Computed values

With r2SCAN meta-GGA, we obtain for Cs3Ag3Sb2 [R-3m] (temperature: 600, carriers: holes, doping: 19) a polar optical phonon (POP) fraction of intrinsic hole scattering at 600 K of 94 %, a DP constant for holes of 0.5 eV and an electronic contribution to the dielectric constant as entered in AMSET of 6.7.